Calculated properties

Task: estimate the MS1 result for Mo5 Ta1 Ti2 (No. 131) (remark: doubtful: it includes the strain energy of another functional's geometry).
Answer: E_form -0.10 eV atom⁻¹